Computed values

Crystal	System	Theory	Remark	Quadrupole coupling C_Q of ¹¹⁵In [MHz]
amorphous indium gallium zinc oxide with an atomic ratio of In:Ga:Zn = 3:1:1	In atom (bonded to 5 O; to 6 O without the defect; 2.84 Å from the defect) at interstitial H (charge -1; as a hydroxyl; nearest metals Zn at 2.5 Å, Ga at 2.5 Å, Zn at 2.5 Å, In at 2.6 Å and In at 2.8 Å)	HSE06 on r2SCAN geometries	such values missed their lab check, which had only other elements; a learned potential made the glass; it may ionize in a larger cell; metals trap two of the electrons, and in HSE06 such forms are almost never as stable as charge +1; includes a lasting rearrangement of the glass	217